Computed values

compound	space group	case	theory	surface energy γ [J/m²]
ordered W0.4Mo0.6	#12	(100) slab, 12.9 Å film	EAM (force field)	2.54